## Sr2CaPbTe4 in P2/m, No. 10, +1.5% [001] uniaxial strain
BEEF-vdW results
atomic volume: 37 Å³/atom